HfMo2CN2 (P-3m1) by MACE-MPA-0 (machine-learned potential) (remark: without LO-TO splitting) -> top optical phonon 475 cm-1
MgZnO2 (P3m1), -3% uniaxial strain along [0001] by PBEsol (remark: without LO-TO splitting) -> top optical phonon 543 cm-1